DFT results

W2PtNi [Pmm2] by HISS → density of states within about 0.2 eV of the Fermi level 0.390 states/eV per atom, mean Fermi velocity 6.015 10⁵ m/s